Computed values

The (011) surface of Y4RhPd3 (space group Pmm2) (ending in Y over Pd, Pd, Y and Y) was studied in DFT-r2SCAN, where its E_vac − E_F equals 3.4 eV.
Within DFT-r2SCAN, Sc₆GeS₄ (001) (space group Cmcm) (terminated by half a plane of S, with Sc beneath) is found to have an E_vac − E_F of 3.9 eV.
Within DFT-r2SCAN, Ti₂ZrScAs₂ (103) (space group I4mm) (terminated by half a plane of As, with Ti, As and Sc beneath) is found to have an E_vac − E_F of 3.9 eV.
Within DFT-r2SCAN, D0a Pt₃Nb (010) (NbPt-terminated, with 2 Pt beneath) is found to have an E_vac − E_F of 4.1 eV.
The (001) surface of Pt2CuZn (space group I4/mmm) (ending in CuZn over 2 Pt) was studied in DFT-r2SCAN, where its E_vac − E_F equals 4.1 eV.
ordered LaIn₀.₅Ga₀.₅ (100) (space group P4/mmm) (terminated by 2 La, with InGa beneath) was studied in DFT-r2SCAN, where its E_vac − E_F equals 3.1 eV.
The (100) surface of Ni2TiSn (space group Fm-3m) (ending in 2 Ni over TiSn) was studied in DFT-r2SCAN, where its E_vac − E_F equals 4.5 eV.
Within DFT-r2SCAN, InCuNiTi (111) (space group F4̄3m) (terminated by half a plane of Cu, with Ti beneath) is found to have an E_vac − E_F of 4.1 eV.
Au₅Ba (112̄1) (space group P6/mmm) (Au-terminated, with BaAu₄ beneath) was studied in DFT-r2SCAN, where its E_vac − E_F equals 3.8 eV.
Within DFT-r2SCAN, the (100) surface of BaSrAg2 (space group Amm2) (ending in SrAg over BaAg) is found to have an E_vac − E_F of 2.8 eV.
Within DFT-r2SCAN, Ru₃TiBa₄O₁₂ (011̄2) (space group R3̄m) (BaO-terminated, with BaO beneath) is found to have an E_vac − E_F of 2.1 eV.
Ir₄WTa₃ (010) (space group Pmmm) (Ta₂Ir₂-terminated, with TaWIr₂ beneath) was studied in DFT-r2SCAN, where its E_vac − E_F equals 4.6 eV.
The (110) surface of Cu2CdGeTeSe3 (space group Cm) (ending in half a plane of Te over Cu) was studied in r2SCAN+rVV10, where its E_vac − E_F equals 5.4 eV.
Within DFT-r2SCAN, Fe₄MnB₂P (110) (space group I4/mcm) (B-terminated, with Fe₄B₂ beneath) is found to have an E_vac − E_F of 5.0 eV.
La₆P₃SeS₂ (001) (space group C2/m) (terminated by half a plane of P, with La and S beneath) was studied in r2SCAN+rVV10, where its E_vac − E_F equals 2.9 eV.
Within DFT-r2SCAN, Cr₃Sc₂Si₄ (001) (space group P4₁2₁2) (terminated by half a plane of Sc, with Cr beneath) is found to have an E_vac − E_F of 3.3 eV.
NbHfC₂ (0001) (space group R3̄m) (terminated by half a plane of Hf, with C beneath) was studied in DFT-r2SCAN, where its E_vac − E_F equals 3.5 eV.
NpAsSe (001) (space group P2₁/m) (Se-terminated, with Np beneath) was studied in DFT-r2SCAN, where its E_vac − E_F equals 5.0 eV.
Ti₃Te₄ (313̄) (space group C2/m) (terminated by 2 Te (out of TiTe₄), with Ti beneath) was studied in r2SCAN+rVV10, where its E_vac − E_F equals 4.5 eV.
Within DFT-r2SCAN, ZnIr₂CaSi (100) (space group P4/nmm) (ZnIr2CaSi-terminated, with ZnIr2CaSi beneath) is found to have an E_vac − E_F of 4.1 eV.
Within DFT-r2SCAN, the (111) surface of L12 NbZn3 (space group Pm-3m) (ending in NbZn3 over NbZn3) is found to have an E_vac − E_F of 4.1 eV.
The (10-1) surface of AgMgSn2Te4 (space group P2/m) (ending in MgSnTe2 over Te) was studied in r2SCAN+rVV10, where its E_vac − E_F equals 4.5 eV.
Within DFT-r2SCAN, the (101) surface of TbWC2 (space group Pnma) (ending in Tb over C and Tb) is found to have an E_vac − E_F of 2.6 eV.
Within DFT-r2SCAN, PtMgCe (101̄1) (space group P6̄2m) (Ce-terminated, with Mg beneath) is found to have an E_vac − E_F of 2.7 eV.
Within DFT-r2SCAN, the (110) surface of V5W3 (space group Cmmm) (ending in 2 V over VW) is found to have an E_vac − E_F of 3.7 eV.
Within DFT-r2SCAN, Al₆Ru (001) (space group Cmcm) (terminated by half a plane of Al, with Al beneath) is found to have an E_vac − E_F of 4.3 eV.
Within DFT-r2SCAN, Ni₄La₃Si₄ (010) (space group Immm) (Ni4La3Si4-terminated, with Ni4La3Si4 beneath) is found to have an E_vac − E_F of 3.7 eV.
Within DFT-r2SCAN, IrNbSi (100) (space group Pnma) (Nb-terminated, with Ir beneath) is found to have an E_vac − E_F of 3.3 eV.
LaBa₂B₁₈ (001) (space group P4/mmm) (terminated by half a plane of Ba, with B, 4 B, B and La beneath) was studied in DFT-r2SCAN, where its E_vac − E_F equals 2.6 eV.
SnAl₂Au₂ (0001) (space group P6₃/mmc) (Au-terminated, with Al beneath) was studied in DFT-r2SCAN, where its E_vac − E_F equals 4.5 eV.
Within DFT-r2SCAN, Sc₆N₅ (010) (space group C2/m) (terminated by half a plane of Sc₂N, with Sc₂N₂ beneath) is found to have an E_vac − E_F of 2.6 eV.
The (100) surface of TaMo3B2C2 (space group Amm2) (ending in Mo2BC over TaMoBC) was studied in DFT-r2SCAN, where its E_vac − E_F equals 4.3 eV.